[DFT-LDA] SnMn4Sb3 (P-6m2), moments aligned in the same direction: magnetization M = 1.21 μB/atom
[DFT (PBEsol)] Fe5Si7 (I4mm): magnetization M = 0.15 μB/atom
[r2SCAN meta-GGA] HoNaO2 (R-3m): magnetization M = 1.00 μB/atom
[HSE06 hybrid DFT] Co4SrBaO8 (P-31m), using the BaSrFe4O8 cell parameters: magnetization M = 1.14 μB/atom
[DFT-LDA] Pd5Pt2Fe7 (P4/mmm), using the Fe7Pt2Ni5 cell parameters: magnetization M = 1.46 μB/atom
[HSE06 hybrid DFT] CrMgO3 (Cmcm): magnetization M = 0.40 μB/atom
[r2SCAN meta-GGA] V2MoSe4Te2 (P3m1): magnetization M = 0.23 μB/atom
[HISS] Ru4Ag3InCo2 (Amm2), using the Co2InAg3Cu4 cell parameters: magnetization M = 1.23 μB/atom
[DFT-LDA] NbTiCr2N4 (P2/m), spin spiral, turn angle 120°: magnetization M = 0.00 μB/atom
[r2SCAN meta-GGA] CdFeRh4Al2 (P4/mmm): magnetization M = 0.57 μB/atom
[r2SCAN meta-GGA] CrIr7 (Fm-3m), +3% biaxial strain in the (111) plane: magnetization M = 0.24 μB/atom
[r2SCAN meta-GGA] AlRhPu (P-62m) (remark: not the ground state): magnetization M = 1.69 μB/atom
[DFT (PBEsol)] Pd6FeSb (P4/mmm), (001) in-plane biaxial strain of +3%: magnetization M = 0.56 μB/atom
[DFT-LDA] Nb2MnIr3 (Cmmm), spins parallel: magnetization M = 0.09 μB/atom
[r2SCAN meta-GGA] BaMn2In2 (I4/mmm): magnetization M = 0.00 μB/atom
[DFT-LDA] CmS2 (P2_1/m), uniaxial strain ∥ [001]: +1.6%: magnetization M = 0.00 μB/atom